We ran r2SCAN+rVV10 on the reaction TaCl5 → TaCl4* + Cl* at a full inhibitor layer of aniline (bound by aniline → C6H6N* + ½ H2; 1.9 per nm²) on clean (0001) surface of ruthenium (simulation cell cross-section 1.57 nm²) (remark: the inhibitors move aside, over an unknown barrier) and found that its Bader charge of the reacting Ru atom at the transition state is 0.02 e, its Bader charge of the reacting Ta atom at the transition state is 1.89 e and its Bader charge of the reacting Cl atom at the transition state is -0.57 e.